pristine TiN(100), reaction MoO2Cl2 → MoO2Cl* + Cl*, 1.16 nm² cell, gas at 10 Pa by transition-state theory on rev-vdW-DF2//r2SCAN+rVV10 (remark: this method missed its lab check on sticking probabilities) => Arrhenius activation energy of the reaction from the adsorbed state (250 °C) 0.90 eV, log10 of the rate constant of the reaction from the adsorbed state in s⁻¹ (250 °C) 4.0, log10 of the reverse rate constant in s⁻¹ (250 °C) 9.5, log10 of the forward rate per site in s⁻¹, ignoring the reverse reaction (250 °C) 3.8